α-cristobalite SiO2(101) with mixed OSiMe3/OH termination (2.4 and 2.4 nm⁻², respectively), etch step (*O)Si(CH3)3 + HF(g) + NH3(g) → (*O)SiF(CH3)2 + CH4(g) + NH3(g) (HF replacing CH3, with NH3 as the proton's relay), periodic surface cell, 1.63 nm² in area
functional: RPBE//r²SCAN+rVV10
remark: not checked against measurements; a proton is already shared or passed in the adsorbed state
total binding energy of the two co-adsorbed molecules before reaction (negative if bound): -0.52 eV

chlorinated monoclinic HfO2(-111) with 2.3 terminal and 6.9 bridging Cl per nm², one impact of a neutral 15 eV Ar atom, incident along the normal, aimed at a point 0.1 Å from the highest Hf atom, on a line that passes 0.10 Å from Hf at the top and 1.27 Å from O 1.5 Å below the top, slab at 0 K
functional: r²SCAN molecular dynamics
remark: one trajectory, not a mean
largest depth attained by Ar along the inward normal from the uppermost host atom (negative above it): -1.74 Å
distance of closest approach between the projectile and any Cl atom: 2.28 Å
distance of closest approach between the projectile and any Hf atom: 1.84 Å
distance of closest approach between the projectile and any O atom: 2.57 Å
largest recoil energy imparted to any one oxygen atom of the target: 0.19 eV
largest recoil energy imparted to any one hafnium atom of the target: 3.12 eV